Computed values

## gallium(III) nitride (GaN), substitutional lead impurity at the gallium site, charge 0, spin 1/2, about C3v symmetry, nucleus: Ga with 4 N at 1.92 to 1.95 Å, 1.92 Å from the atom with the most spin, mean of 3 alike
DD-PBE0 on HSE06 geometries results
remark: the isotropic part lacks core polarization
A$_{iso}$(⁶⁹Ga): -19.5 MHz
⁶⁹Ga anisotropic hyperfine parameter b (A∥ = a + 2b): 0.77 MHz